Within r²SCAN, YIrO5 (C2/c, no. 15) is found to have an Im ε_inter at ħω = 0.5 eV of 5.1, an Im ε_inter at ħω = 0.75 eV of 2.5, an Im ε_inter at ħω = 1 eV of 2.8, an Im ε_inter at ħω = 1.25 eV of 3.5, an Im ε_inter at ħω = 1.5 eV of 5.3 and an Im ε_inter at ħω = 2 eV of 9.7.

Within r²SCAN, Ta4NbRu (P4/mmm) is found to have a Ta 5d contribution to N(EF) in states per eV per Ta atom of 0.60, a Nb 4d contribution to N(EF) in states per eV per Nb atom of 0.81 and a Ru 4d contribution to N(EF) in states per eV per Ru atom of 0.30.